Simulation summary

At the MACE-MPA-0 (machine-learned potential) level, Ti4InCN2 in P-6m2 shows an energy of formation of -1.10 eV per atom. At the r2SCAN level, HfPd2In in P4/mmm shows an energy of formation of -0.58 eV per atom. At the r2SCAN level, SrCu in I4/mmm shows an energy of formation of 0.02 eV per atom. At the mBEEF level, BiSbS3 in C2/m (remark: doubtful: it includes the strain energy of another functional's geometry) shows an energy of formation of -0.23 eV per atom. At the LDA level, BaRuSbO6 in P312 shows an energy of formation of -1.94 eV per atom. At the PBEsol level, RuPtNi3Al5 in P4mm shows an energy of formation of -0.74 eV per atom. At the r2SCAN level, WHf2O6 in C2 (remark: doubtful: it includes the strain energy of another functional's geometry) shows an energy of formation of -2.72 eV per atom. At the PET-OMAD-S (machine-learned potential) level, Mg4S2SeTe in P-4m2 shows an energy of formation of -1.19 eV per atom. According to PET-OMAD-S (machine-learned potential), HfZrTaTe6 in R3 (remark: doubtful: it includes the strain energy of another functional's geometry) has an energy of formation of -0.67 eV per atom. At the r2SCAN level, HgCdSeTe in Fmm2 shows an energy of formation of -0.42 eV per atom. At the r2SCAN level, Ni2PtAl3 in P3m1 shows an energy of formation of -0.37 eV per atom. According to PBEsol, CoNiAgCu in Pmm2 has an energy of formation of 0.28 eV per atom. According to AM05, AgHg5Cu in I4mm (remark: doubtful: it includes the strain energy of another functional's geometry) has an energy of formation of -0.02 eV per atom. According to r²SCAN+SOC, Al4NbC5 in I4/m (remark: doubtful: it includes the strain energy of another functional's geometry) has an energy of formation of 0.20 eV per atom. According to PBEsol, In3Bi6SbAs2 in C2/m has an energy of formation of 0.07 eV per atom. According to HSE06, In2GaAlO4 in I-4 has an energy of formation of -1.72 eV per atom. According to HSE06, AgReO4 in I41cd (remark: doubtful: it relaxed to a cell whose proportions differ from the given one's by over 8%) has an energy of formation of -1.26 eV per atom. Experimentally, AgReO4 (I41/a) has a formation enthalpy of -176 kcal/mol (298 K). According to BEEF-vdW, HfTiNi2Cu2In2 in I-4 (remark: doubtful: it includes the strain energy of another functional's geometry) has an energy of formation of -0.14 eV per atom. At the PBEsol level, AgCd2AlS4 in I-42m shows an energy of formation of -0.69 eV per atom. At the r2SCAN level, MgCd2Sn2S5 in R-3m shows an energy of formation of -0.77 eV per atom. According to MACE-MPA-0 (machine-learned potential), Sn2Ge2As3P in C2 has an energy of formation of 0.11 eV per atom. According to PBEsol, NaCuH2S2 in Pm has an energy of formation of -0.42 eV per atom. According to HSE06, Ni2FeGaN in P4/mmm has an energy of formation of -0.21 eV per atom. At the r2SCAN level, LaZrN2 in R-3m shows an energy of formation of -1.82 eV per atom. At the MS-B86bl level, CoCuAs in F-43m shows an energy of formation of 0.09 eV per atom. According to r2SCAN, K2NaHfOF5 in I4mm has an energy of formation of -3.43 eV per atom. According to HSE06, Ag2CuAl in P4/mmm (remark: doubtful: it relaxed to a cell whose proportions differ from the given one's by over 8%) has an energy of formation of -0.05 eV per atom. According to AM05, MnCoPtNi in Pmmm has an energy of formation of -0.12 eV per atom. At the mBEEF level, La2FeIr4Ge3 in P-4m2 (remark: not the ground state; doubtful: it includes the strain energy of another functional's geometry) shows an energy of formation of -0.78 eV per atom. According to HSE06, Pt2NiAgGa4 in Pm has an energy of formation of -0.45 eV per atom. According to PBEsol, Ti2TaNbNi2Ge10 in I4/mmm has an energy of formation of -0.13 eV per atom. At the HSE06 level, Pb2BeSSe2 in I4mm (remark: doubtful: it includes the strain energy of another functional's geometry) shows an energy of formation of -0.42 eV per atom.